Computed values

compound & symmetry & theory & Debye temperature from elastic constants [K] \\
\hline
SnCdSb2 & P3m1, trigonal & optB88-vdW & 142.8 \\
ZrHfS2O2 & Cmmm, orthorhombic & SevenNet-0 (machine-learned potential) & 375.6 \\
CsSnI2Br perovskite & P4/mmm & PET-OMat-S (machine-learned potential) & 125.5 \\
GaInAl2P4 & Pm, monoclinic & GFN1-xTB (tight binding) & 372.7 \\
GaAl2F9 & P-3m1, trigonal & SevenNet-0 (machine-learned potential) & 628.2 \\
Ti2AgNaRb2O6 & C2, monoclinic & MACE-MPA-0 (machine-learned potential) & 287.1 \\
GaInAl2O6 & R3, rhombohedral & MACE-MPA-0 (machine-learned potential) & 647.8 \\
TiSi3C4 & P3m1 & GGA-PBEsol & 797.3 \\
TiGe2O6 & C2, monoclinic & SevenNet-l3i5+D3(BJ) (machine-learned potential) & 281.9 \\
MoTaC2 & P-6m2, hexagonal & GGA-PBEsol & 609.3 \\
NbTaSc2O8 & C2, monoclinic & SevenNet-0 (machine-learned potential) & 438.6 \\
Sn3Ag4In5 & Cm & PET-MAD-S 1.6 (machine-learned potential) & 163.2 \\
zinc-blende SiGe & F-43m & r²SCAN & 478.2 \\
CuAu-ordered Ga2SbAs & - & PET-OMat-S (machine-learned potential) & 277.9 \\
Ru2GeSi & P21 & GGA-PBEsol & 456.9 \\
Pb4In3MgNa8 & P-6m2, hexagonal & PET-OMAD-S (machine-learned potential) & 141.9 \\